Simulation summary

* K₆CoS₄ in P6₃mc, hexagonal, (11-20) surface plane, terminated by K over KS: r2SCAN+rVV10 moment within spheres of topmost atoms (Co) 2.41 μB
* TiGe₂O₆ in C2/c, monoclinic, Al-for-Ti substitution: DD-RSH-CAM transition level above valence band (+1/0) 2.24 eV, transition level below conduction band (+1/0) 4.90 eV, transition level above valence band (0/-1) 2.69 eV, transition level below conduction band (0/-1) 4.45 eV